{"formula": "OH-terminated α-cristobalite SiO2(101) with 4.9 OH nm⁻² as single silanols", "case": "reaction Sn-O-H* + SiCl4 → Sn-O-SiCl3* + HCl (next cycle's ligand exchange; following O-H* + SnCl4 → O-SnCl3* + HCl and then O-SnCl3* + H2O → O-SnCl2(OH)* + HCl and then O-SnCl2(OH)* + H2O → O-SnCl(OH)2* + HCl and then O-SnCl(OH)2* + H2O → O-Sn(OH)3* + HCl; the grafted Sn is bonded to one O and one OH of the surface), 1.63 nm² cell", "xc": "HSE06-D3(BJ)//r2SCAN+rVV10", "remark": "not checked against measurements; the starting surface has a lower form", "reactant Ead (negative for exothermic adsorption) [eV]": -0.60, "overall reaction energy ΔE (isolated reactants → isolated products) [eV]": -0.64, "energy of the separated products relative to the separated reactants for the best site identified [eV]": -0.71, "energy of reaction with all products still adsorbed, relative to the isolated reactants [eV]": -0.96, "volatile by-product desorption energy [eV]": 0.31}
{"formula": "H-covered Ge(111)", "case": "reaction SnCl2(g) + H* → SnHCl2* (insertion in a surface bond) at a surface Ge atom, 1.25 nm² cell", "xc": "r2SCAN+rVV10", "remark": "not checked against measurements", "pre-reaction adsorption energy, negative when bound [eV]": -0.54, "E_rxn (product vs. separated reactants) [eV]": -0.67}